At the PET-OMat-S (machine-learned potential) level, AuAlSSe (R3m, #160) shows a volume of 19.0 Å3/atom.